First-principles data

formula & functional & remark & ΔEr (each adsorbed species calculated separately) [eV] \\
\hline
the reaction cyclo[C(CHCH)CHCHCHCHCH]* + O* → cyclo[C(CCH)CHCHCHCHCH]* + OH* on Mo(110) & rev-vdW-DF2 & not checked against measurements & 0.48 \\
Ru(CO)3* dissociation into Ru(CO)2* and CO* on Ru(10-11) & optB88-vdW//rev-vdW-DF2 & this method puts whole depositions too far uphill; a ligand is bound by another atom than usual & -0.61 \\